With r2SCAN meta-GGA, we obtain for Sr4Rh7P6 [Im-3m] a log moment slope with log volume of 1.48 and a hydrostatic bulk modulus of 95.1 GPa.